First-principles data

compound & symmetry & case & theory & remark & surface energy [J/m²] \\
\hline
Ti3Mo2Al & P4/mmm & (110) surface, 9.1 Å film & r²SCAN & - & 2.23 \\
orthorhombic SrPdNiGa5 & Imm2 & (010) surface plane, 10.7 Å film & BEEF-vdW & doubtful: it includes the strain energy of another functional's geometry & 0.96 \\
L10 NiFe & - & (110) surface plane, 8.7 Å film & GGA-PBEsol & - & 2.77 \\
orthorhombic CdZnS2 & Pmc21 & (110) surface plane, 6.8 Å film & r²SCAN & - & 0.42 \\
rhombohedral La2AuAl6Ge4 & R-3m & (10-11) surface plane, 7.3 Å film & GGA-PBEsol & - & 1.10 \\
rhombohedral Sc4Au3In & R-3m & (11-20) surface plane, 4.8 Å film & SOGGA & doubtful: it includes the strain energy of another functional's geometry & 1.28 \\
rhombohedral BaPd2Au & R-3m & (10-10) surface plane, 5.3 Å film & HSE & doubtful: it includes the strain energy of another functional's geometry & 0.88 \\
trigonal Au5In2Sb2 & P-3m1 & (11-20) surface plane, 8.2 Å film & HISS & doubtful: it includes the strain energy of another functional's geometry & 0.43 \\
orthorhombic Pd8AgZn2 & Immm & (001) surface plane, 11.9 Å film & HSEsol & doubtful: it includes the strain energy of another functional's geometry & 1.70 \\
SrCa2Zn3 & P4/mmm & (110) surface, 10.4 Å film & r²SCAN & - & 0.68 \\
NbAs2 & C2/m & (100) surface, 8.1 Å film & GGA-PBEsol & - & 1.62 \\
rhombohedral YGa3 & R-3m & (10-11) surface plane, 10.4 Å film & GGA-PBEsol & - & 1.07 \\
monoclinic Ga2Ti2O7 & P21/c & (010) surface plane, 14.7 Å film & HSE & - & 0.92 \\
rhombohedral CaPdAgZn & R3m & (11-20) surface plane, 8.8 Å film & PET-OMAD-S (machine-learned potential) & - & 0.96 \\
Y3Zn2Ga & P-3m1 & (10-10) surface, 8.6 Å film & GGA-PBEsol & - & 1.29 \\
Mg3Sc4Ru & P4/mmm & (110) surface, 6.8 Å film & r²SCAN & - & 1.30 \\
rhombohedral Ti2Pd2Sn & R-3m & (0001) surface plane, 9.5 Å film & r2SCAN+D3(BJ)-ATM & - & 2.07 \\
monoclinic In2PSb & Cm & (010) surface plane, 10.9 Å film & HSE & - & 0.47 \\
orthorhombic CsK2Br3 & Immm & (010) surface plane, 13.7 Å film & PBEsol+D3(BJ) & doubtful: it includes the strain energy of another functional's geometry & 0.19 \\
monoclinic MnGa2O4 & C2/m & (010) surface plane, 4.5 Å film & HSE & not the ground state & 1.35 \\
trigonal Mo2Zn & P-3m1 & (10-10) surface plane, 19.1 Å film & DFT-LDA & doubtful: it includes the strain energy of another functional's geometry & 3.24 \\
MgZnS2 & Pmn21 & (110) surface, 10.1 Å film & r²SCAN & - & 0.54 \\
tetragonal HfTa4Nb5 & P4/mmm & (101) surface plane, 6.4 Å film & rev-vdW-DF2 & doubtful: it includes the strain energy of another functional's geometry & 2.65 \\
trigonal Co2AuCuSn4 & P-3m1 & (11-20) surface plane, 10.1 Å film & optB88-vdW & doubtful: it includes the strain energy of another functional's geometry & 1.05 \\
orthorhombic YNiGa & Pnma & (010) surface plane, 8.5 Å film & SevenNet-0 (machine-learned potential) & - & 1.06 \\
rhombohedral Ti3Mo3Al2 & R32 & (10-10) surface plane, 4.1 Å film & SevenNet-0 (machine-learned potential) & - & 2.11 \\
α-cristobalite BeF2 & P41212 & (001) surface, 9.9 Å film & WC & doubtful: it includes the strain energy of another functional's geometry & 1.02 \\
tetragonal MgY4Te5 & I4/m & (100) surface plane, 9.6 Å film & GGA-PBEsol & - & 0.55 \\
AuCu3-type TbTl3 & - & (111) surface plane, 5.4 Å film & LDA+U & not the ground state; doubtful: the cells may be in different spin or electronic states, so their differences needn't come from the stated change & 0.27 \\
tetragonal AgZn2GaO4 & I-42m & (100) surface plane, 4.8 Å film & HISS & doubtful: it includes the strain energy of another functional's geometry & 1.30 \\
Ca5Pd4Au & P4/mmm & (110) surface, 9.9 Å film & PET-OMAD-S (machine-learned potential) & - & 0.69 \\
orthorhombic Ca3VN3 & Cmcm & (001) surface plane, 10.0 Å film & DFT-LDA & doubtful: it includes the strain energy of another functional's geometry & 1.10 \\